Crystal & Symmetry & Case & Functional & Remark & Strain derivative of the defect formation energy, dE_f/dε, for biaxial tension in the (001) plane, q = -1, EF at the VBM [meV/%] & ∂E_form/∂ε for [100] uniaxial loading with free lateral relaxation, tensile strain positive, charge -1, Fermi energy at the VBM [meV/%] \\
\hline
monoclinic HfO₂ & P2₁/c & complex formed by Nb replacing Hf and an O vacancy defect, in its lowest form at each charge & DFT-HSE06 & the supercell may bias an open shell's anisotropy; not checked against measurements & -35 & -40 \\